We ran HSE06-D3(BJ)//r²SCAN+rVV10 on the reaction Ru(PhEt)(Et-chd) → Ru(PhEt)* + Et-chd (Ru(PhEt)(Et-chd) = (1-ethyl-1,4-cyclohexadiene)(ethylbenzene)ruthenium) at a full inhibitor layer of acetic acid (bound by AcOH + OH* → C2H3O2* + H2O; 3.4 per nm²), less one molecule per cell, on amorphous SiO<sub>2</sub> with 4.1 OH per 100 Å² of surface (A = 1.45 nm² per cell) (remark: not checked against measurements; one patch of a glass that a learned potential made; the separated products may be too high; the slab has a lower form) and found that its reaction energy including product desorption, relative to the separated reactants is 1.09 eV. We ran r²SCAN+rVV10//rev-vdW-DF2 on the step Si<sub>2</sub>H<sub>6</sub>* + Cl* → SiH<sub>3</sub>SiH<sub>2</sub>* + HCl* on the Ni-terminated δ-Ni<sub>2</sub>Si(100) surface (axis setting b < a < c) (remark: not checked against measurements; a bond is so stretched that an adsorbate may be little more than its pieces) and found that its reaction energy at infinite separation of the adsorbed species is 1.02 eV. When the reaction Al(EtCp)Cl2* → Al(EtCp)Cl* + Cl* on Al/Ir-terminated IrAl(110) is calculated with RPBE//rev-vdW-DF2 (remark: this method puts whole depositions too far uphill), the reaction energy at infinite separation of the adsorbed species is -0.01 eV. We ran HSE06-D3(BJ)//r²SCAN+rVV10 on the reaction nPrCOOH → C4H7O2* + H* (nPrCOOH = butanoic acid) on amorphous Al<sub>2</sub>O<sub>3</sub> with 7.2 OH per 100 Å² of surface (A = 1.11 nm² per cell) (remark: not checked against measurements; one patch of a glass that a learned potential made; other bonds change too; the slab has a lower form) and found that its reaction energy from the separated reactants to the adsorbed products is -1.69 eV. When the reaction [C2H3O]* + Ru(EtCp)2 → EtCp* + [C2H3O]Ru(EtCp)* (Ru(EtCp)2 = bis(ethylcyclopentadienyl)ruthenium) at a full inhibitor layer of acetic acid (bound by AcOH → C2H3O* + O* + ½ H2; 3.9 per nm²) on bare (110) face of molybdenum (A = 1.54 nm² per cell) is calculated with r²SCAN+rVV10 (remark: not checked against measurements; a product has no bond to the surface, and might desorb), the reaction energy from the separated reactants to the adsorbed products is 1.32 eV. We ran r²SCAN+rVV10 on the reaction O-[C3H9Si]* + Hf(NMe2)4 → O-Hf(NMe2)3* + [C3H9Si]NMe2 (Hf(NMe2)4 = tetrakis(dimethylamido)hafnium) at a full inhibitor layer of (dimethylamino)trimethylsilane (bound by SiMe3(NMe2) + H* → SiC3H9* + C2H7N; 3.4 per nm²) on amorphous TiO2 with 4.1 OH per nm² (1.46 nm² cell) (remark: not checked against measurements; one patch of a glass that a learned potential made) and found that its reaction energy from the separated reactants to the adsorbed products is -0.37 eV and its reaction energy including product desorption, relative to the separated reactants is -0.50 eV. We ran optB88-vdW//rev-vdW-DF2 on TiCl<sub>4</sub>* → TiCl<sub>3</sub>* + Cl* on Si-terminated TiSi(210) (b < c < a) (remark: this method puts whole depositions too far uphill) and found that its reaction energy at infinite separation of the adsorbed species is -0.16 eV. When the reaction [C6H5N]H* + Ru(EtCp)2 → [C6H5N]Ru(EtCp)* + EtCpH (Ru(EtCp)2 = bis(ethylcyclopentadienyl)ruthenium) at a full inhibitor layer of aniline (bound by aniline + OH* → C6H6N* + H2O; 3.9 per nm²) on amorphous Ta2O5 with 4.7 OH per nm² (1.27 nm² cell) is calculated with rev-vdW-DF2//r²SCAN+rVV10 (remark: not checked against measurements; a spectator ligand has slipped on or left its metal; one patch of a glass that a learned potential made; the slab has a lower form), the reaction energy from the separated reactants to the adsorbed products is 2.60 eV. When the Ir(CO)<sub>3</sub>* → Ir(CO)<sub>2</sub>* + CO* step on the Si-terminated IrSi(011) surface, indexed with b < a < c is calculated with rev-vdW-DF2 (remark: this method puts whole depositions too far uphill), the reaction energy at infinite separation of the adsorbed species is -0.39 eV. When the reaction AlH(MeCp)* → AlH* + (MeCp)* on Al/Sc-terminated Al3Sc(111) is calculated with RPBE//rev-vdW-DF2 (remark: this method puts whole depositions too far uphill), the reaction energy at infinite separation of the adsorbed species is 0.00 eV. We ran r²SCAN+rVV10//rev-vdW-DF2 on the reaction CH3NCH2* → CH3NCH* + H* on Si-terminated C54-TiSi2(111) (remark: not checked against measurements) and found that its reaction energy at infinite separation of the adsorbed species is 0.23 eV. When NH<sub>3</sub>(ads) → NH<sub>2</sub>(ads) + H(ads) on Si-terminated RhSi(011) (MnP type, axes b < a < c) is calculated with r²SCAN+rVV10//rev-vdW-DF2 (remark: not checked against measurements), the reaction energy at infinite separation of the adsorbed species is -0.06 eV. When the etch step (*Si)GeF3 + F2(g) → *SiF + GeF4(g) (F2 breaking the last Ge-Si back bond) on Si(111):H with one H per top Si (surface area of 1.15 nm² per cell) is calculated with RPBE//r²SCAN+rVV10 (remark: not checked against measurements), the reaction energy at infinite separation of both reactants and products is -6.09 eV. We ran r²SCAN+rVV10//rev-vdW-DF2 on dissociation of adsorbed AlBrCl into AlBr* and Cl* on Al-terminated Al<sub>3</sub>Ti(110) (remark: this method puts whole depositions too far uphill) and found that its reaction energy at infinite separation of the adsorbed species is 0.37 eV. When the reaction AlH(CH3)2* → Al(CH3)2* + H* on Al-terminated θ-CuAl2(001) precovered with 2.2 acac per nm² (1.83 nm² cell, acac: acetylacetonate) is calculated with optB88-vdW//rev-vdW-DF2 (remark: this method puts whole depositions too far uphill; the surface itself rearranges; the layer rearranges into a lower form than its reference; the layer has a lower arrangement that the search missed), the reaction energy at infinite separation of the adsorbed species is -0.08 eV. When the reaction Si-Si + H2O → Si-OH + H-Si of one molecule with one Si-Si bond in hydrogenated amorphous silicon carbide (SiC:H) with 42% H (modelled as Si40C44H60) (at one 2.39 Å bond picked for a low transition state, with the attacked Si bonded to 2 C and 2 Si, and the leaving Si to 1 H, 2 C and 1 Si at angles of 98°, 116° and 116° to the bond) is calculated with rev-vdW-DF2 on r²SCAN+rVV10 geometries (remark: the same calculation in r2SCAN+rVV10 missed its lab check on reaction energies; the glass is a bond-switching model), the reaction energy relative to the gas-phase molecule and the pristine glass (negative = exothermic) is -0.70 eV. We ran r²SCAN+rVV10 on the reaction PhCOOH → C7H5O2* + H* (by O-H scission, with the H going to the surface's N; PhCOOH = benzoic acid) on clean TiN(100) surface (A = 1.16 nm² per cell) (remark: not checked against measurements) and found that its reaction energy from the separated reactants to the adsorbed products is -2.22 eV. When the reaction CHCHCHCHC* → CCHCHCHC* + H* on Ru(10-15) is calculated with RPBE//rev-vdW-DF2 (remark: not checked against measurements), the reaction energy at infinite separation of the adsorbed species is -0.76 eV. We ran r²SCAN+rVV10//rev-vdW-DF2 on decomposition of adsorbed Rh(C<sub>2</sub>H<sub>5</sub>)(CO)<sub>2</sub> to adsorbed Rh(CO)<sub>2</sub> and adsorbed C<sub>2</sub>H<sub>5</sub> on the Rh(111) surface (remark: this method puts whole depositions too far uphill; the slab's lower magnetic state isn't used) and found that its reaction energy at infinite separation of the adsorbed species is 0.14 eV. We ran RPBE//rev-vdW-DF2 on the reaction SiHF3* → SiHF2* + F* on Si-terminated NbSi2(10-12) (remark: not checked against measurements) and found that its reaction energy at infinite separation of the adsorbed species is 0.16 eV. When the reaction Si-H* + MoOCl4 → Si-MoOCl3* + HCl on 4H-SiC(0001), with one H on each top Si atom (0.98 nm² cell) is calculated with HSE06-D3(BJ)//r²SCAN+rVV10 (remark: not checked against measurements; on the hexagonally stacked one of this polytype's two terraces; the product isn't quite the equation's), the reaction energy including product desorption, relative to the separated reactants is 1.33 eV. When the reaction Si-CH3 + H2 → Si-H + CH4 of one molecule with one Si-CH3 bond in OSG (SiCOH) with one methyl group per Si atom (modeled as Si<sub>22</sub>C<sub>22</sub>O<sub>33</sub>H<sub>66</sub>) (attack at the Si of one SiO2C2 unit, 1.85 Å bond picked for low saddle-point energy, leaving C attached to 3 H and 1 Si at 111°, 111° and 113° to this bond) is calculated with rev-vdW-DF2 on r²SCAN+rVV10 geometries (remark: the same calculation in r2SCAN+rVV10 missed its lab check on reaction energies; the glass is a bond-switching model), the reaction energy ΔE (from the isolated molecule and bare glass, byproduct released as gas, negative if favorable) is -0.02 eV. We ran rev-vdW-DF2 on CH<sub>3</sub>CH(CH<sub>2</sub>)NC(CH<sub>3</sub>)NCH(CH<sub>3</sub>)CH<sub>3</sub>(ads) → CH<sub>3</sub>CH(CH<sub>3</sub>)NC(CH<sub>3</sub>)NC(CH<sub>2</sub>)CH<sub>3</sub>(ads) + H(ads) on CoSi(100) with mixed Co/Si termination (remark: not checked against measurements) and found that its reaction energy at infinite separation of the adsorbed species is -0.07 eV. When the reaction CH3CCH2* → CH2CCH2* + H* on Mo/N-terminated β-Mo2N(001) is calculated with r²SCAN+rVV10//rev-vdW-DF2 (remark: not checked against measurements), the reaction energy at infinite separation of the adsorbed species is -0.42 eV. When the reaction Bi (adatom) + P (top layer) → Bi (top layer) + P (adatom) (an adatom's exchange into the top layer) on clean InP(110) (1.47 nm² cell) is calculated with RPBE//r²SCAN+rVV10 (remark: not checked against measurements), the reaction energy is 0.58 eV. We ran HSE06-D3(BJ)//r²SCAN+rVV10 on the etch step (*Ge)2GeF2 → the surface without it + GeF2(g) (GeF2 leaving; once the site has reacted with 1 F2) on Si<sub>0.5</sub>Ge<sub>0.5</sub>(100)(2×1) with one F per dimer atom (surface area of 1.22 nm² per cell) (remark: not checked against measurements; one random arrangement of the alloy) and found that its E<sub>rxn</sub> to the adsorbed product state is 1.41 eV. We ran RPBE//rev-vdW-DF2 on Ir(111): cyclo[CH(O)CH<sub>2</sub>CH<sub>2</sub>CHCHCH<sub>2</sub>CH<sub>2</sub>CH]* → cyclo[CCH(O)CH<sub>2</sub>CH<sub>2</sub>CHCHCH<sub>2</sub>CH<sub>2</sub>]* + H* (remark: not checked against measurements) and found that its reaction energy at infinite separation of the adsorbed species is -0.44 eV. When CH<sub>3</sub>N(ads) → CH<sub>2</sub>N(ads) + H(ads) on NiAl(110) with mixed Al/Ni termination is calculated with optB88-vdW//rev-vdW-DF2 (remark: not checked against measurements), the reaction energy at infinite separation of the adsorbed species is 0.46 eV. We ran RPBE//rev-vdW-DF2 on the reaction cyclo[C(CH2CH3)CH2CH2CH2CH2]* → cyclo[C(CH2CH3)CH2CH2CH2CH]* + H* on Ni/Si-terminated NiSi(010) (axes b < a < c) (remark: not checked against measurements) and found that its reaction energy at infinite separation of the adsorbed species is -0.40 eV. When the reaction HfI4 → HfI3* + I* at a full inhibitor layer of acetylacetone (enol) (bound by Hacac → C5H7O2* + ½ H2; 2.7 per nm²) on bare (110) face of tungsten (A = 1.48 nm² per cell) is calculated with r²SCAN+rVV10 (remark: not checked against measurements), the reaction energy from the separated reactants to the adsorbed products is 0.25 eV. We ran optB88-vdW//rev-vdW-DF2 on the reaction HN(CH3)2* → N(CH3)2* + H* on Si-terminated tetragonal MoSi2(112) precovered with 2.4 N(CH3)2 per nm² (in-plane cell area 1.24 nm²) (remark: not checked against measurements) and found that its reaction energy at infinite separation of the adsorbed species is -0.26 eV. We ran rev-vdW-DF2 on the reaction Ta(CH3)Cl* → TaCl* + CH3* on Al-terminated Al3Ta(110) (remark: this method puts whole depositions too far uphill) and found that its reaction energy at infinite separation of the adsorbed species is 0.38 eV.